Calculations on rhombohedral Ca7La16Sn8GeO48 (space group #146) with hybrid DFT (HSE06) yield a ΔHf of -2.84 eV per atom.
Calculations on monoclinic CuTaO3 (space group #12) with DFT (r2SCAN) yield a net magnetization of 0.00 μB/atom.
With DFT (r2SCAN), we obtain for rhombohedral Pb2Mo3O8 (space group #160) a net magnetization of 0.00 μB/atom.
Calculations on rhombohedral RbTi4O3N2 (space group #166) with r2SCAN+rVV10 yield a volume of 10.9 Å3/atom.
Calculations on orthorhombic RbY(CN2)2 (space group #60) with DFT (r2SCAN) yield a volumetric mass density of 3.12 g cm⁻³ and a cohesive energy of 5.78 eV per atom.
Calculations on triclinic Li2Mo3Te4 (space group #2) with DFT (r2SCAN) yield a volumetric mass density of 6.56 g cm⁻³, a decomposition energy ΔEd (compound minus competing phases) of 34 meV atom⁻¹ and a cohesive energy of 3.80 eV per atom.
With DFT (r2SCAN), we obtain for orthorhombic TlZnB5O10 (space group #72) a ΔHf of -2.18 eV per atom.
With DFT (r2SCAN), we obtain for tetragonal Sc3Co4Al (space group #139) a net magnetization of 0.00 μB/atom.
With r2SCAN (on a learned potential's structures, which DFT didn't relax again where its forces were small, with any size correction from that potential's own relaxations), we obtain for cubic gadolinium oxide a migration energy for vacancy-mediated O diffusion along the most favorable pathway of 0.98 eV.
With DFT (r2SCAN), we obtain for cubic Ba3NTe (space group #221) an incompressibility of 38 GPa.
Calculations on CsAg3Se2 (space group C2/m) with r2SCAN+rVV10 yield an incompressibility of 36 GPa.
With DFT (r2SCAN), we obtain for rhombohedral La4PtCu2Si3HCl (space group #160) a ΔHf of -1.04 eV per atom.
Calculations on TlCu2PSe3 (space group P213) with r2SCAN+rVV10 yield a volume of 25.3 Å3/atom.
Calculations on L12 Cu3Ag(110) with DFT (r2SCAN) yield a workfunction of 4.45 eV.
Calculations on Zr5Pt2In4 (space group Pnnm) with DFT (r2SCAN) yield an incompressibility of 119 GPa.
Calculations on tetragonal CoCu3Al4 (space group #123) with DFT (r2SCAN) yield a current spin polarization (I_maj − I_min)/(I_maj + I_min) of 0.00 %, a smallest principal value of the plasma frequency tensor of 3.06 eV, a largest plasma energy ħω_p along any direction of 5.90 eV, a ρλ figure of merit of 17.4 10⁻¹⁶ Ω m², a resistivity–mean free path product along the most favorable axis of 13.7 10⁻¹⁶ Ω m² and a worst-axis ρλ product of 38.1 10⁻¹⁶ Ω m².
With r2SCAN, from the Fermi surface, we obtain for Sc2Rh3Al9 (space group C2/c) a direction-averaged plasma frequency of 3.24 eV.
Calculations on BeAlF5 (space group Pnma) with DFT (r2SCAN) yield a net magnetization of 0.00 μB/atom.
With hybrid DFT (HSE06), we obtain for LiTa5O13 (space group Pmc21) a calculated lowest direct bandgap of 4.28 eV and a calculated Eg (with SOC) of 3.92 eV.
Calculations on Ba3Au2Se2 (space group I213) with DFT (r2SCAN) yield a volume of 32.9 Å3/atom.
Calculations on cubic SFMO (space group #225) with DFT (r2SCAN) yield an incompressibility of 171 GPa.
Calculations on trigonal Cd3TeSe2(11-20) (space group #156) with r2SCAN+rVV10 yield a VBM depth below vacuum of 5.71 eV.
Calculations on Hg2CdZnS4 (space group P-4) with DFT (r2SCAN) yield a net magnetization of 0.00 μB/atom.
Calculations on HgSn13Se26 (space group R-3) with r2SCAN+rVV10 yield a net magnetization of 0.00 μB/atom.
With DFT (r2SCAN), we obtain for tetragonal Ba3Ru2O7 (space group #139) (remark: the magnetic order is undecided) a largest atomic magnetic moment of 1.14 μ_B, a saturation magnetization of 0.28 T, an unsigned degree of spin polarisation at EF of 77 % and an energy gain of the FM state over the most stable alternative spin configuration of 1 meV per magnetic atom.
Calculations on half-Heusler yttrium platinum antimonide with DFT (r2SCAN) yield a volumetric mass density of 9.14 g cm⁻³, a cohesive energy of 4.89 eV per atom and a density of states at the Fermi energy of 0.005 per eV per atom.
With r2SCAN+rVV10, we obtain for orthorhombic lead(II) oxide (space group #39) a net magnetization of 0.00 μB/atom.
Calculations on trigonal Be4AlC2N (space group #156) with hybrid DFT (HSE06) yield a calculated lowest direct bandgap of 4.11 eV.
Calculations on tetragonal La2BC (space group #84) with DFT (r2SCAN) (remark: the magnetic order is undecided) yield a net magnetization of 0.03 μB/atom.
With G₀W₀@r2SCAN (with r2SCAN's spin-orbit coupling added), we obtain for rhombohedral ordered AlSe0.5S0.5 (space group #160) a calculated lowest direct G₀W₀ quasiparticle gap including SOC of 3.87 eV and a calculated G₀W₀+SOC gap difference Eg(direct) − Eg(fundamental) of 1.01 eV.
Calculations on orthorhombic scandium(III) telluride (space group #70) with r2SCAN+rVV10 yield a ΔHf of -1.44 eV per atom.
With r2SCAN+rVV10, we obtain for monoclinic RbGaC9Te2 (space group #12) a calculated energy gap of 0.00 eV.